First-principles data

r2SCAN run on MnNi14As (P4/mmm), neutral oxygen interstitial, 32-atom cell, μ_i = μ_i(pure element) finished: formation energy = 0.56 eV
OFR2 run on PbCd3SSe3 (Pmm2), neutral selenium-on-lead antisite, 32-atom cell, μ_i = μ_i(pure element) (remark: doubtful: it includes the strain energy of another functional's geometry) finished: formation energy = 1.40 eV
SCAN+rVV10 run on Hf2TaNbO8 (Cmm2), neutral O vacancy (site 3 of 4), 24-atom cell, from the pure elements (remark: doubtful: it includes the strain energy of another functional's geometry) finished: formation energy = 6.58 eV
LDA run on MgZn6O7 (R3), neutral O vacancy (site 2 of 3), 28-atom cell, from the pure elements (remark: doubtful: it includes the strain energy of another functional's geometry) finished: formation energy = 4.65 eV